Y2MnFeO6 in P21/c by DFT (r2SCAN) (remark: the magnetic order is undecided) -> magnetic moment 0.10 μB per atom
kravtsovite (Ag$_{2}$PdS) by DFT-PBEsol -> magnetic moment 0.00 μB per atom
alpha-GeSe in Pnma by vdW-DF-cx -> magnetic moment 0.00 μB per atom
cubic Ca$_{3}$MgO in Pm$\bar{3}$m by DFT (r2SCAN) -> magnetic moment 0.00 μB per atom
orthorhombic AsCa$_{2}$NZn in Imma by hybrid DFT (HSE06) -> magnetic moment 0.00 μB per atom
trirutile-type magnesium tantalate by hybrid DFT (HSE06) -> magnetic moment 0.00 μB per atom
orthorhombic strontium hexafluorozirconate (SrZrF$_{6}$) in Cmme by DFT (r2SCAN) -> magnetic moment 0.00 μB per atom
orthorhombic CrFeMgO$_{4}$ in Imma by r2SCAN+U -> magnetic moment 0.29 μB per atom